GAM run on LaYCo2Ge2Si4 in Amm2 finished: atomic volume = 15.7 Å3/atom
BLYP run on BaRh6Si4 in P-6m2 finished: formation energy = -0.65 eV per atom
LDA run on Pd2Ga2Ge in P-3m1 finished: formation energy = -0.44 eV per atom
WC run on Ta2VC3 in P-3m1 finished: density of states within about 0.2 eV of the Fermi energy = 0.400 states/eV per atom
PBEsol run on cubic Cu7Te in Fm-3m, #225 finished: mass per unit volume = 9.224 g cm⁻³, ⟨d_NN⟩ = 2.631 Å, length of lattice vector a = 7.442 Å, mean distance between the copper site and the 12 closest atoms = 2.631 Å
PBEsol run on Lu2SSeH2 in P-3m1 (remark: without LO-TO splitting) finished: ω_max(Γ) = 1234 cm^-1
r2SCAN run on monoclinic Sc2Ca2O5 in C2/m, #12 finished: formation energy = -3.52 eV per atom
rVV10 run on Bi4Te3S3 in Pmn21, +2.25% shear strain between [010] and [100] finished: strain energy per atom = 0.058 meV atom⁻¹, τ = -0.005 GPa